H interstitial in amorphous In-Ga-O (In:Ga = 2:1), mean over samples, Fermi level at the conduction band minimum, against ½H2 by HSE06 (remark: a learned potential made the glass; the activation energy is too high, to judge by measurements) → sum of the lowest formation energy and the long-range migration barrier, charge +1 0.05 eV
interstitial hydrogen in amorphous indium–gallium–tin–zinc oxide, In:Ga:Sn:Zn = 2:1:1:2, 145-atom sample no. 6, Fermi level at the conduction band minimum, against ½H2 by HSE06 (remark: a learned potential made the glass; the activation energy is too high, to judge by measurements on In-Ga-Zn oxides) → sum of the lowest formation energy and the long-range migration barrier, charge +1 0.13 eV
interstitial H in amorphous In-Hf-Zn oxide (In:Hf:Zn = 3:1:2), mean over samples, Fermi level at the conduction band minimum, against ½H2 by r²SCAN (remark: a learned potential made the glass; the activation energy is too high, to judge by measurements on In-Ga-Zn oxides) → sum of the lowest formation energy and the long-range migration barrier, charge +1 0.29 eV
interstitial H in a-InGaZnO4 at a reduced density of 5.53 g/cm³, 168-atom sample no. 4, Fermi level at the conduction band minimum, against ½H2 by HISS (remark: a learned potential made the glass; the activation energy is too high, to judge by measurements; corrected for the glass's own relaxation) → sum of the lowest formation energy and the long-range migration barrier, charge +1 0.86 eV